CuGa2O2(AsO4) in C2/c, (021) surface
functional: r²SCAN
remark: may be polar
surface energy: 0.9 J/m2

Er<sub>3</sub>Cu<sub>3</sub>AlSi<sub>2</sub> in Cmc2<sub>1</sub>, orthorhombic, (312) surface plane
functional: r²SCAN
remark: perhaps lowered by a distortion
surface energy: 1.3 J/m2

ScAl<sub>3</sub>O<sub>6</sub> in R3, rhombohedral, (2-1-16) surface plane
functional: r²SCAN
surface energy: 1.8 J/m2

brannerite-type ZnV<sub>2</sub>O<sub>6</sub>, (001) surface plane
functional: r²SCAN+U+rVV10
surface energy: 0.9 J/m2

CuAg<sub>3</sub>Zn<sub>2</sub> in C2/m, monoclinic, (100) surface plane
functional: r²SCAN
surface energy: 1.1 J/m2

HfB<sub>2</sub>O<sub>5</sub> in P2<sub>1</sub>/c, monoclinic, (010) surface plane
functional: r²SCAN
surface energy: 1.3 J/m2

cubic BP, (110) surface plane
functional: r²SCAN
surface energy: 2.1 J/m2

Cd<sub>2</sub>SnGeN<sub>4</sub> in Pc, monoclinic, (010) surface plane
functional: r²SCAN+rVV10
surface energy: 1.6 J/m2

MgCuZn in Imma, (101) surface
functional: r²SCAN
surface energy: 1.4 J/m2

Ta<sub>2</sub>Co<sub>2</sub>GaSb in P-4m2, tetragonal, (001) surface plane, non-spin-polarized
functional: r²SCAN+rVV10
remark: may be polar
surface energy: 2.7 J/m2

CaMgTeSe in P2<sub>1</sub>/m, monoclinic, (111) surface plane
functional: r²SCAN+rVV10
surface energy: 0.5 J/m2

CsSc<sub>2</sub>S<sub>3</sub> in P-3m1, trigonal, (01-12) surface plane
functional: DFT-LDA
surface energy: 0.5 J/m2

Cu<sub>3</sub>In(BO<sub>3</sub>)<sub>2</sub> in R-3, rhombohedral, (11-26) surface plane
functional: r²SCAN
remark: may be polar
surface energy: 0.8 J/m2

YHf2Ir2 in I4/mmm, (105) surface
functional: r²SCAN
surface energy: 1.7 J/m2

LiHf2ZrRu2Ir3Al2Si in P3m1, (10-14) surface
functional: r²SCAN
remark: may be polar
surface energy: 2.2 J/m2

BaSiN2 in Cmce, (010) surface
functional: r²SCAN
surface energy: 0.5 J/m2

MgSnBi2 in I-42d, (102) surface
functional: r²SCAN+rVV10
surface energy: 0.5 J/m2

Ba2BiAlO6 in Fm-3m, (211) surface
functional: r²SCAN+rVV10
surface energy: 1.2 J/m2

Mg<sub>3</sub>Zr<sub>9</sub>O<sub>2</sub> in P321, trigonal, (11-22) surface plane
functional: r²SCAN
surface energy: 1.5 J/m2

CaFe2Si2 in I4/mmm, (001) surface
functional: r²SCAN
surface energy: 1.4 J/m2

Sm2(O2)(SeO3)2·2H2O in P21/c, (011) surface
functional: r²SCAN+rVV10
surface energy: 0.6 J/m2

YB<sub>2</sub>C in Pbam, orthorhombic, (121) surface plane
functional: r²SCAN
surface energy: 1.7 J/m2

ThPt12 in R-3m, (10-11) surface
functional: r²SCAN
surface energy: 1.6 J/m2

V<sub>2</sub>Ag<sub>6</sub>C in P-3m1, trigonal, (0001) surface plane
functional: r²SCAN
surface energy: 0.9 J/m2

HgZn<sub>2</sub>Si<sub>3</sub>As<sub>6</sub> in C2, monoclinic, (100) surface plane
functional: r²SCAN
surface energy: 0.7 J/m2

TiSi<sub>39</sub>C<sub>40</sub> in Cm, monoclinic, (001) surface plane
functional: r²SCAN
remark: may be polar
surface energy: 3.8 J/m2

La<sub>12</sub>AgTa<sub>3</sub>O<sub>28</sub> in P2/m, monoclinic, (011) surface plane
functional: r²SCAN
remark: may be polar
surface energy: 0.9 J/m2

CoGa3 in P42/mnm, (101) surface, no spin
functional: r²SCAN+rVV10
surface energy: 1.4 J/m2

Cd(NH<sub>3</sub>)F<sub>2</sub> in R3m, rhombohedral, (11-20) surface plane
functional: r²SCAN
surface energy: 0.3 J/m2

Zn<sub>2</sub>Sc<sub>3</sub>In<sub>5</sub>Sn<sub>2</sub>O<sub>18</sub> in P3, trigonal, (01-12) surface plane
functional: r²SCAN
surface energy: 1.4 J/m2

YInP<sub>2</sub> in P3m1, trigonal, (01-11) surface plane
functional: r²SCAN+rVV10
remark: may be polar
surface energy: 0.9 J/m2

Mg<sub>2</sub>Sn<sub>7</sub>Te<sub>10</sub> in P-3m1, trigonal, (0001) surface plane
functional: r²SCAN
surface energy: 0.1 J/m2